Computed values

Task: estimate the r2SCAN result for CaTaO3 (space group Pnma).
Answer: net magnetization 0.00 μB per atom

Task: estimate the r2SCAN+U result for Zn2Fe3O6 (space group C2/m).
Answer: net magnetization 0.55 μB per atom

Task: estimate the r2SCAN result for zinc disulfate (space group P21/c).
Answer: net magnetization 0.00 μB per atom

Task: estimate the HSE06 result for strontium hexafluorogermanate (space group R-3m).
Answer: net magnetization 0.00 μB per atom

Task: estimate the r2SCAN+rVV10 result for KAg2F4 (space group I4/mmm).
Answer: net magnetization 0.00 μB per atom

Task: estimate the r2SCAN result for Ta2NiB2 (space group P4/mbm).
Answer: net magnetization 0.00 μB per atom

Q: What does r2SCAN+rVV10 give for K2LiYBi2 (space group Pmc21)?
A: The net magnetization is 0.00 μB per atom.

Task: estimate the r2SCAN+rVV10 result for LiBC2 (space group Amm2).
Answer: net magnetization 0.00 μB per atom

Q: What does PBE give for Rb3I2Cl3 (space group Cmcm)?
A: The net magnetization is 0.00 μB per atom.

Task: estimate the PBEsol result for BaSmIr (space group Pbcm) (remark: 4f moments left out).
Answer: net magnetization 0.00 μB per atom

Q: What does PBE give for Ta3W2Ni2Os (space group P4mm)?
A: The net magnetization is 0.00 μB per atom.

Q: What does r2SCAN give for rubidium permanganate (space group I41/a)?
A: The net magnetization is 0.00 μB per atom.

Task: estimate the HSE06 result for LuO(IO3) (space group P21).
Answer: net magnetization 0.00 μB per atom

Task: estimate the r2SCAN+rVV10 result for Cu2MoO4 (space group C2/c).
Answer: net magnetization 0.00 μB per atom

Q: What does r2SCAN give for Tl2CuBeF6 (space group P-1)?
A: The net magnetization is 0.10 μB per atom.

Task: estimate the r2SCAN result for iron(III) niobate (space group I41md).
Answer: net magnetization 0.00 μB per atom

Q: What does r2SCAN give for NaMn2ScO6 (space group Pmmn)?
A: The net magnetization is 0.00 μB per atom.

Q: What does HSE06 give for Sm2BeB2O7 (space group P212121) (remark: 4f moments left out)?
A: The net magnetization is 0.00 μB per atom.

Q: What does PBE give for K2MoCl6 (space group Fm-3m)?
A: The net magnetization is 0.22 μB per atom.

Task: estimate the r2SCAN+U result for LiMnWCl6 (space group C2) (remark: the magnetic order is undecided).
Answer: net magnetization 0.22 μB per atom

Task: estimate the PBE result for CsRhSn2S6 (space group P-31m).
Answer: net magnetization 0.00 μB per atom

Q: What does r2SCAN+U give for BaFe2(PO4)2 (space group P1)?
A: The net magnetization is 0.00 μB per atom.

Q: What does r2SCAN give for Sr2Nb3O9 (space group P4/mmm)?
A: The net magnetization is 0.00 μB per atom.

Task: estimate the r2SCAN+rVV10 result for ThCuTlPo3 (space group Cmcm).
Answer: net magnetization 0.00 μB per atom

Task: estimate the r2SCAN+rVV10 result for sulfur tetrabromide (space group I-43m).
Answer: net magnetization 0.00 μB per atom

Task: estimate the r2SCAN result for NbTc2Al (space group Fm-3m).
Answer: net magnetization 0.00 μB per atom

Task: estimate the PBE result for Sb2O3 (space group C2/m).
Answer: net magnetization 0.00 μB per atom

Task: estimate the r2SCAN result for LaZrSiH (space group P4/nmm).
Answer: net magnetization 0.00 μB per atom

Q: What does r2SCAN give for Nb2F9 (space group C2)?
A: The net magnetization is 0.00 μB per atom.

Task: estimate the HSE06+D3 result for TiSnSe2S (space group Pnma).
Answer: net magnetization 0.00 μB per atom

Q: What does r2SCAN give for ZrTiOs2 (space group Fm-3m)?
A: The net magnetization is 0.00 μB per atom.

Q: What does HSE06 give for LiScC (space group Pnma)?
A: The net magnetization is 0.00 μB per atom.